Calculated properties

Calculations on Sc2MnCo2Sn (space group P-3m1) with PBEsol+DMFT yield a largest lasting moment of a d shell in the paramagnet of 3.040 μB and a largest instantaneous moment of a d shell of 3.284 μB.
Calculations on NiCoLaP<sub>2</sub> (space group I-4m2) (-1% isotropic strain within the (001) plane) with PBEsol+DMFT yield a largest lasting moment of a d shell in the paramagnet of 0.427 μB, a largest instantaneous moment of a d shell of 1.436 μB and a mass enhancement of the quasiparticles of 1.432.
With PBEsol+DMFT, we obtain for L12 Ni<sub>3</sub>Mn (uniaxial strain ∥ [110]: -2%) a largest lasting moment of a d shell in the paramagnet of 3.411 μB and a largest instantaneous moment of a d shell of 3.597 μB.
With PBEsol+DMFT, we obtain for Ru<sub>2</sub>FeV<sub>5</sub> (space group Cmmm) a largest lasting moment of a d shell in the paramagnet of 0.578 μB, a largest instantaneous moment of a d shell of 1.864 μB and a mass enhancement of the quasiparticles of 1.396.
With PBEsol+DMFT, we obtain for fluorite-type cobalt disilicide (uniaxial strain ∥ [111]: -3%) a largest lasting moment of a d shell in the paramagnet of 0.054 μB, a largest instantaneous moment of a d shell of 1.267 μB and a mass enhancement of the quasiparticles of 1.102.
With PBEsol+DMFT, we obtain for InPdCoSc (space group F-43m) a largest lasting moment of a d shell in the paramagnet of 0.895 μB, a largest instantaneous moment of a d shell of 1.591 μB and a mass enhancement of the quasiparticles of 2.548.
With PBEsol+DMFT, we obtain for Re<sub>4</sub>Nb (space group I4/mmm) a largest lasting moment of a d shell in the paramagnet of 0.047 μB, a largest instantaneous moment of a d shell of 1.684 μB and a mass enhancement of the quasiparticles of 1.010.
With PBEsol+DMFT, we obtain for ordered Zr<sub>0.5</sub>Ti<sub>0.5</sub>Si (space group Amm2) a largest lasting moment of a d shell in the paramagnet of 0.076 μB, a largest instantaneous moment of a d shell of 1.627 μB and a mass enhancement of the quasiparticles of 1.098.
With PBEsol+DMFT, we obtain for half-Heusler FeTaSb (+1.6% isotropic strain within the (111) plane) a largest lasting moment of a d shell in the paramagnet of 0.000 μB and a largest instantaneous moment of a d shell of 1.653 μB.
With PBEsol+DMFT, we obtain for ordered Ta<sub>0.5</sub>Nb<sub>0.5</sub>C (space group Pmmn) a largest lasting moment of a d shell in the paramagnet of 0.040 μB, a largest instantaneous moment of a d shell of 1.655 μB and a mass enhancement of the quasiparticles of 1.033.
Calculations on TiVS<sub>3</sub>Se (space group P3m1) with PBEsol+DMFT yield a largest lasting moment of a d shell in the paramagnet of 0.706 μB, a largest instantaneous moment of a d shell of 1.927 μB and a mass enhancement of the quasiparticles of 1.655.
With PBEsol+DMFT, we obtain for Nb<sub>3</sub>TiTa<sub>2</sub> (space group R-3m) a largest lasting moment of a d shell in the paramagnet of 0.143 μB, a largest instantaneous moment of a d shell of 1.732 μB and a mass enhancement of the quasiparticles of 1.069.